Calculated properties

At the LAK on r²SCAN geometries level, a Zn atom (bonded to 4 O; 3.24 Å from the defect) (the lower in coupling of 2 such) at an O vacancy with one H 2.2 Å away (charge -1; as H on metal; the missing O was bonded to 1 In and 3 Zn; the metals nearest to the vacant site are Zn at 1.6 Å, In at 1.9 Å, Zn at 2.1 Å, Zn at 2.2 Å and Zn at 3.2 Å) in amorphous In-Zn oxide (In:Zn = 1:3) (remark: such values missed their lab check; a learned potential made the glass; the structure isn't a minimum in HSE06; it may ionize in a larger cell; metals trap two of the electrons, and in HSE06 such forms are almost never as stable as charge +1; the sign means little, as η is near 1) shows a zinc-67 quadrupolar coupling C_Q of -26.4 MHz.
According to GGA-PBEsol, Si diffusion along the Σ19 (116)[1-10] symmetric tilt grain boundary in bcc W (remark: the same calculation in r2SCAN missed its lab check; may depend on the cell's width) has a Si interstitial/interstitialcy migration energy, [33-1] direction of 4.58 eV.
At the optB86b-vdW on r²SCAN geometries level, Rh solute in Ta2C (ditantalum carbide) [P-3m1, No. 164] (Δμi ≤ 0 and vacancy E_f ≥ 0 as the only bounds on the rich limits, no limits from other compounds) (remark: the same calculation in r2SCAN missed its lab check) shows an activation energy for Ta-vacancy-mediated diffusion at equilibrium under Ta-rich conditions, referenced to the most stable site of 8.01 eV and an equilibrium activation energy Q for diffusion via Ta vacancies in the C-rich limit, measured from its lowest-energy site of 7.02 eV.
According to r2SCAN meta-GGA, a Zn atom (neighbours O at 1.93, 2.00 and 2.07 Å; H at 1.62 Å; nearest metal Zn at 2.57 Å; 1.62 Å from the defect) at an O vacancy holding one H (charge +1; as H on metal; the missing O was bonded to 4 Zn; nearest metals Zn at 1.9 Å, Zn at 2.0 Å, Zn at 2.1 Å, Zn at 3.1 Å and Zn at 3.1 Å) in In-Zn-O in the amorphous phase (In:Zn at. ratio 1:5) (remark: such values missed their lab check; a learned potential made the glass) has a zinc-67 quadrupolar coupling C_Q of 18.5 MHz and an EFG asymmetry parameter η of 0.32.
According to HSE06 ΔSCF on r²SCAN+rVV10 geometries, a surface Ga atom (bonded to 3 N, and to O of the adsorbate; level with the adsorbate-free surface's top heavy atom; Ga-N 1.91 to 1.98 Å, Ga-adsorbate O 1.87 Å) beside reacted hexafluoroacetylacetone (enol) (split into C5HF6O2 (on Ga and N) and H (on N)) on bare (10-10) face of GaN (adsorbate coverage of 1.01 per nm²) (remark: its lab check passed, but had no case like this; other products may be lower) has a XPS chemical shift of Ga 2p3/2 from the substrate component of 0.80 eV.
According to TASK, near-interfacial V_O with a neighboring 2 O → 2 N substitution in the a-SiO2/a-InGaZnO4 stack (model 2) (at a depth of 3.2 Å in amorphous InGaZnO4 from interface 1) (remark: one site in one model; a metastable level in HSE06; the glass itself may hold the carrier; involves a charge at which two N have bonded as N2 or its anion; a nearby site is lower; a lower state of another sort isn't counted; the defect moves or rebonds away from this site; includes a wider rearrangement of the stack; an unsure charge correction; the same calculation in HSE06 missed its lab check) has a defect level (+5/+4) above EV of a-InGaZnO4 of 1.64 eV.
At the r²SCAN ΔSCF level, N on O's site next to N on O's site in Si2N2O [Cmc21] (charge +2, atom: O with 2 Si at 1.63 Å, 3.3 Å from the defect) (remark: such values missed their lab check) shows a ΔBE(O 1s) vs. defect-free bulk of 1.14 eV, an initial-state component of the oxygen 1s XPS chemical shift, referenced to the defect-free host of 1.20 eV and a screening contribution to the O 1s binding-energy shift with respect to the pristine crystal of -0.06 eV.
At the r2SCAN meta-GGA level, a free-standing 0.64 nm thick (010) film of Cu3Al [Pmmn] (with the a axis shorter than b, 5 atomic layers, both faces Al/Cu-terminated, 300 K, current along [100]) (remark: not checked against measurements) shows a ballistic conductance per unit width of 9.23 G₀/nm, an area-specific ballistic conductance G_bal/A of 1.11 ×10¹⁵ S/m², a Sharvin conductance per unit area relative to the bulk value of 1.06 and a fraction of bulk conductivity at the same constant scattering time of 0.901.
According to PBEsol on rescaled r²SCAN geometries, O trapped at a vacancy of C in ZrC [Fm-3m] (remark: not checked against measurements) has a log₁₀ cv for 50% O trapping at 100 °C (cv in vacancies per host atom) of -59.2, a log₁₀ cv for 50% O trapping at 400 °C (cv in vacancies per host atom) of -32.3 and a log₁₀ cv for 50% O trapping at 800 °C (cv in vacancies per host atom) of -19.8.
According to PW6B95-D3(BJ)//ωB97X-D3(BJ), the product complex of the gas-phase ligand exchange IrCl3 + AlI3 → IrCl2I + AlClI2 (triplet) (remark: not checked against measurements; strong spin-orbit coupling is left out) has an enthalpy at 298 K with respect to the infinitely separated reactants of -253.6 kJ/mol.
At the r²SCAN on HSE06 geometries level, platinum replacing aluminum (PtAl) in corundum (aluminium oxide) (charge +2, spin 1/2, about C1 symmetry, nucleus: O with 3 Al at 1.91 to 2.10 Å and 1 Pt at 1.96 Å, 1.96 Å from the atom with the most spin) (remark: in a test radical the isotropic part was over 25% off the all-electron value) shows a ¹⁷O hyperfine coupling (Axx + Ayy + Azz)/3 of -3.99 MHz and an electron–nuclear dipolar coupling constant T for ¹⁷O (A∥ = A_iso + 2T) of -5.56 MHz.
According to r²SCAN+rVV10, a single Ir adatom on 1.5% biaxially tensile-strained Al(111) (remark: the adatom is metastable, as it's lower once it enters or rearranges the surface; it's partly embedded in the top layer) has an energy change on swapping places with a surface atom of -1.807 eV.